1. Ho2DyRb3S6 (space group #12): r2SCAN+rVV10 (remark: 4f levels left out) E above hull 0.0 meV per atom, density 4.89 g/cc
2. LaSc2Cu4Al (space group R-3m): r²SCAN bulk modulus K 71 GPa